DFT results

free-standing HfO$_2$ slab (parent phase: polar orthorhombic Pca21, orientation: (100), cation layers: 6), polar axis c, 1×2 cell, bare, 2 Sm for Hf and 1 O vacancy per 51 Å² cell, dopants in the middle layers by r²SCAN+rVV10 (remark: not checked against measurements; the doped film is only metastable) → average effective coordination number of Sm 5.8, average length of the bonds formed by samarium 2.296 Å, average Bader charge on the samarium atoms 2.10 e, shortest Sm–Sm distance 3.55 Å, nearest oxygen vacancy–samarium distance 2.09 Å, average bond vector change in regions remote from the dopants 0.14 Å
α-aluminum(III) oxide (R$\bar{3}$c, No. 167), Ta dopant on an Al site (Ta$_{Al}$), charge +1, spin 1/2, about C1 symmetry, nucleus: Ta with 6 O at 1.91 to 2.09 Å, part of the defect and with the most spin by HSE06 (remark: transition-metal guests' couplings missed their lab check; the orbital term is left out, and may be large; the isotropic part lacks core polarization; in a test radical the isotropic part was over 25% off the all-electron value) → A$_{dip}$(¹⁸¹Ta) (A∥ = A$_{iso}$ + 2A_dip) -86.5 MHz